- ilmenite-type ZnSiO3 (R-3): r2SCAN calculated E_gap 4.72 eV